amorphous InGaZnO4 quenched at 270 K/ps, Zn atom (bonded to 4 O; 3.59 Å from the defect) at an O vacancy holding two H (charge +2; as one H on metal and a hydroxyl; the missing O was bonded to 2 In and 1 Ga; nearest metals Ga at 1.8 Å, In at 2.4 Å, Zn at 2.9 Å, In at 3.0 Å and In at 3.7 Å) by LAK on r2SCAN geometries (remark: such values missed their lab check; a learned potential made the glass) → ⁶⁷Zn NMR quadrupolar coupling parameter C_Q 24.1 MHz